DFT results

According to LDA (VWN), HfNb$_2$C$_3$ in C2/m, #12 (C2/m site ordering, fraction of unlike pairs = 44%) has a mean density of states in a window of roughly ±0.4 eV centred on E$_F$ of 0.325 states/eV per atom.

At the LDA level, WVS2Se2 in #156 shows a mean density of states in a window of roughly ±0.4 eV centred on E$_F$ of 0.401 states/eV per atom, a near-E$_F$ spin polarization of -8.54 % and a largest local spin magnetic moment μ$_{spin}$ of 0.490 μB.